DFT results

Task: estimate the DFT (PBE) result for an ultrathin sheet of Zr2SnPtSe8 (ε = +1.6% along the shortest lattice translation, zero transverse strain).
Answer: ionization energy 5.48 eV

Q: What does PBE+D3(BJ) give for a sheet of BiSb3S6 (-0.8% biaxial strain in its plane)?
A: The ionization energy is 5.83 eV.

Task: estimate the DFT (PBEsol) result for an ultrathin sheet of GaBCO (remark: doubtful).
Answer: ionization energy 6.02 eV

Task: estimate the DFT (r2SCAN) result for an ultrathin sheet of magnesium scandium selenide.
Answer: ionization energy 5.83 eV

Q: What does DFT-LDA give for a sheet of PbBr2?
A: The ionization energy is 7.05 eV.

Q: What does HSEsol give for an ultrathin sheet of bismuth trichloride?
A: The ionization energy is 8.44 eV.

Q: What does DFT (PBEsol) give for an ultrathin sheet of PbSn3O4 (remark: doubtful)?
A: The ionization energy is 5.39 eV.

Task: estimate the DFT (PBEsol) result for a sheet of Sn3S4Se2 (+0.5% biaxial strain in its plane) (remark: doubtful).
Answer: ionization energy 6.17 eV